We ran r²SCAN+rVV10 on a surface O atom (bonded to 3 Hf, and to Si of the adsorbate; 1.4 Å below the adsorbate-free surface's top heavy atom) beside intact adsorbed SiH3(NEt2) on OH-terminated m-HfO2(-111) (terminal OH: 2.3 nm⁻², bridging OH: 2.3 nm⁻²) (at a coverage of 0.76/nm²) and found that its shortest bond length O-Hf is 2.16 Å, its longest bond length O-Hf is 2.24 Å and its bond length O-Si (to the adsorbate) is 1.80 Å.